Crystal	Space group	Case	Theory	Remark	Result
CaGeTe2	Pm, No. 6	-	r2SCAN+rVV10	-	elastic tensor component C11 61.5 GPa; elastic tensor component C12 34.0 GPa; elastic tensor component C13 6.9 GPa; elastic tensor component C22 77.7 GPa; elastic tensor component C23 7.7 GPa; elastic tensor component C33 84.5 GPa
HoVB4	Pbam	-	r²SCAN	-	average volume of holmium atoms by Bader partitioning 13.2 Å^3; average volume of vanadium atoms by Bader partitioning 9.1 Å^3; average volume of boron atoms by Bader partitioning 9.3 Å^3
BF5Pd	P4/n, No. 85	-	r2SCAN shifted to the HSE06 gap	-	refractive index extrapolated to infinite wavelength 1.60; ε∞ 2.55; refractive index n (λ = 589 nm) 1.65; zero-frequency electronic birefringence Δn(0) 0.320; birefringence at 589 nm 0.412; Abbe number Vd 14
Li3Rb3Sb2	R-3m, No. 166	121Sb Mössbauer parameters	r2SCAN+rVV10	-	antimony isomer shift referenced to InSb 1.11 mm/s; Sb quadrupole coupling constant 0.57 mm/s; antimony electric field gradient (Vzz) -1.30 ×10²¹ V/m²; ηQ(Sb) 0.00
CaF6NaTm	P3, No. 143	-	r²SCAN	4f levels left out	E_above_hull 0.0 meV atom⁻¹; density 5.42 g/cm3
AgAs4NiSr2	Amm2, No. 38	-	r²SCAN	-	nearest-neighbour Ni–As distance 2.42 Å; nearest-neighbour Ag–As distance 2.54 Å; nearest-neighbour Sr–As distance 3.14 Å
Mo3TiVW	P21/m, No. 11	-	r²SCAN	-	titanium electric field gradient (Vzz) -0.48 ×10²¹ V/m²; ηQ(Ti) 0.47; Ti quadrupolar coupling constant CQ (absolute value) 2.87 MHz; highest-frequency Ti NQR line 0.600 MHz; vanadium electric field gradient (Vzz) -0.40 ×10²¹ V/m²; ηQ(V) 0.14
In3Pd4Ti	P4/mmm, No. 123	-	r²SCAN	-	Ti 3d projected DOS at the Fermi level (states/eV per Ti atom) 1.81; Pd 4d projected DOS at the Fermi level (states/eV per Pd atom) 0.26; In 5s projected DOS at the Fermi level (states/eV per In atom) 0.074; In 5p projected DOS at the Fermi level (states/eV per In atom) 0.36